Computed values

r2SCAN meta-GGA run on YSrO2I (I4mm) finished: formation energy = -3.10 eV/atom
LAK run on NaSbSe2 (R-3m) (remark: doubtful: it includes the strain energy of another functional's geometry) finished: formation energy = -0.65 eV/atom